DFT results

Within r²SCAN+rVV10, a neutral Te vacancy in Ag2ZnGeTe4 (I-4) is found to have a change of the net moment by a vacancy of 0.00 μB.
MgCdSn2As4 (I-4) was studied in a search for surface states (r²SCAN+rVV10) (remark: may differ on a face or cut of like energy), where its theoretical reach of empty surface states into the gap equals 0.00 eV, its theoretical reach of filled surface states into the gap equals 0.00 eV and its theoretical part of the gap that surface states fill equals 0.00 eV.
Hf2Ti3Sn5O15 (Pmm2, no. 25) was studied in HSE06 hybrid DFT, where its theoretical band gap equals 2.30 eV.
Cs2TaNiSe4 (C2/c, no. 15) was studied in HSE06 hybrid DFT, where its theoretical least direct gap equals 2.44 eV and its theoretical band gap with spin-orbit coupling equals 2.43 eV.